HgCd3S2Se2 (P3m1) / MACE-MPA-0 (machine-learned potential) / shear modulus (Hill average): 14.16 GPa / Young's modulus (Hill average): 38.31 GPa / elastic constant C11: 63.61 GPa / elastic constant C12: 37.12 GPa / elastic constant C13: 28.84 GPa / elastic constant C33: 74.19 GPa
FeGaO2Cl2, two-dimensional structure / LDA / largest spin moment on one atom: 3.813 μB
WMoO4 (P2_1/c), lattice fixed to that of WVO4 / LAK / computed band gap: 0.00 eV
SnSO4 (Pnma), at 6 GPa / HSE06@PBE / computed smallest direct gap: 5.043 eV
TaRuO4 (Pmn2_1) / SevenNet-0 (machine-learned potential) (remark: without LO-TO splitting) / highest zone-center phonon frequency: 700 cm-1
W5MoN6 (P-6m2), biaxially strained by +0.5% in the (0001) plane / PBE / computed band gap: 0.00 eV
Cd5ZnSe6 (R3) / WC / volume: 27.4 Å³/atom
Si8C7Ge (Pm), biaxially strained by +2% in the (100) plane / PET-OMat-S (machine-learned potential) / volume: 11.9 Å³/atom
Sc2InGaSe6 (P-3m1) / optB88-vdW / formation energy: -0.97 eV/atom
PbTiO2Se (Pmm2) / SevenNet-0 (machine-learned potential) (remark: without LO-TO splitting) / highest zone-center phonon frequency: 813 cm-1
WMoO6 (Imma) / MACE-MPA-0 (machine-learned potential) / volume: 14.6 Å³/atom
TaNb4N5 (R-3m), under 4 GPa / PBE / density of states within about 0.2 eV of the Fermi level: 0.443 states/eV per atom
In4Se3S, two-dimensional structure, biaxially strained in plane by +2.4% / PW91 (remark: doubtful) / electron affinity: 4.76 eV
WMoS6 (P2_1) / LDA / mean electron effective mass: 0.74 m_e
beta-zinc metaphosphate, +2% [100] uniaxial strain, lateral dimensions fixed / PBEsol / hole mass (harmonic mean over directions): 5.186 m_e / energy relative to the unstrained cell: 0.991 meV/atom / uniaxial stress, positive in tension: 1.625 GPa
TiSiC2 (P3m1), +0.75% biaxial strain in the (0001) plane / PBEsol / volume: 11.5 Å³/atom
dicobalt carbide (Pnnm) / PBEsol / density of states within about 0.2 eV of the Fermi level: 0.921 states/eV per atom
W3MoS8 (Pmm2) / PBE+D3(BJ) / lattice constant a: 3.152 Å / lattice constant b: 12.11 Å / lattice constant c: 5.460 Å / density: 7.202 g/cm³ / mean distance to the nearest neighbour: 2.405 Å / shortest distance from Mo to its first shell of neighbours: 2.402 Å
Mo4S3Se3Te2 (P3m1) / rev-vdW-DF2 / computed band gap: 0.30 eV
Ba2ZrTiO6 (P4/mmm), biaxially strained by +2% in the (110) plane / rigid-ion Morse (force field) / energy relative to the unstrained cell: 9.491 meV/atom / mean in-plane stress, positive in tension: 5.298 GPa
cobaltous oxide (R-3m) / PBE / net magnetic moment: 0.00 μB/atom
Y6ScGaN8 (C2/m) / PBE / mean electron effective mass: 0.22 m_e
HfZr3O8 (Pmm2) / AM05 / computed smallest direct gap: 4.087 eV
Ni2Al2Si (P63/mmc) / PBE / lattice constant a: 3.757 Å / lattice constant c: 11.63 Å
YFe3 (R-3m) / r2SCAN / net magnetic moment: 1.63 μB/atom; vs experiment: saturation moment per atom = 1.25 μB
Hf6C5N (P-3m1) / r2SCAN (remark: doubtful) / volume: 12.3 Å³/atom
Ruddlesden-Popper Sr3Fe2O6, biaxially strained by +1.2% in the (110) plane / PET-OMat-S (machine-learned potential) / volume: 14.6 Å³/atom
gallium monophosphide (R-3m) / PBE / computed smallest direct gap: 1.141 eV; vs experiment: GaP (zincblende, F-43m): smallest direct gap = 2.78 eV (300 K, at zone centre)
niobium monophosphide (P-6m2) / PBE / formation energy: -1.02 eV/atom
SrCaVO4 (I4mm) / PBEsol / volume: 12.3 Å³/atom
ZrMoN2 (R-3m), +1.5% biaxial strain in the (10-10) plane / PBE / density of states within about 0.2 eV of the Fermi level: 0.550 states/eV per atom / mean Fermi velocity: 4.704 10⁵ m/s / mean in-plane stress, positive in tension: 5.326 GPa
LuZrPtAu3 (Cm) / PBE / lattice constant a: 9.552 Å / lattice constant b: 3.598 Å / lattice constant c: 7.258 Å / density: 15.10 g/cm³ / mean distance to the nearest neighbour: 2.863 Å / β of the conventional cell: 111.9 °